HSE06 run on α-quartz SiO2 (P3221, No. 154), silicon vacancy paired with an interstitial hydrogen atom (V_Si–H_i), net spin 2 μB at charge +1 and 1 μB at charge 0 (remark: one vibration describes it poorly; from an extrapolated curve; such barriers missed their lab check, and real ones can be far lower) finished: Marcus electron-capture barrier, q = +1 = 0.31 eV, classical thermal barrier for hole capture from the 1D configuration-coordinate model, starting charge state 0 = 0.02 eV, activation barrier for capture of a hole at charge 0, Marcus model = 0.08 eV
r2SCAN run on cubic In2O3, substitutional tin impurity at the indium site paired with an oxygen vacancy (Sn_In–V_O), on the In site with 6 O neighbours at a mean 2.19 Å, net spin 0 μB at charge +3 and 1 μB at charge +2 (remark: one charge is never the lowest (negative U); the pair isn't bound at some charges; the host also self-traps holes; from an extrapolated curve; such barriers missed their lab check, and real ones can be far lower) finished: activation barrier for capture of a hole at charge +2, Marcus model = 0.54 eV
HISS run on 4H-SiC (P63mc), Si on C's site next to a vacancy of C, on the quasi-cubic site of C and the quasi-cubic site of C, net spin 0 μB at charge +2 and 1 μB at charge +1 (remark: such barriers missed their lab check, and real ones can be far lower) finished: Marcus electron-capture barrier, q = +2 = 0.94 eV, classical thermal barrier for hole capture from the 1D configuration-coordinate model, starting charge state +1 = 0.42 eV, activation barrier for capture of a hole at charge +1, Marcus model = 0.37 eV
HSE06 run on zincblende GaP (F-43m, No. 216), substitutional antimony impurity at the gallium site (Sb_Ga), net spin 1 μB at charge +1 and 0 μB at charge 0 (remark: other motions may carry the capture; such barriers missed their lab check, and real ones can be far lower) finished: Marcus electron-capture barrier, q = +1 = 0.30 eV